[r2SCAN+rVV10] lone Cu adatom on an Zr-doped Cu(100) surface (1/4 of top-layer sites substituted) (remark: not checked against measurements; the adatom is metastable, as it's lower once it enters or rearranges the surface; the adatom is partly embedded, or the surface buckles under it; the added element's arrangement is assumed): Ea (exchange mechanism, adatom with surface atom) = 0.341 eV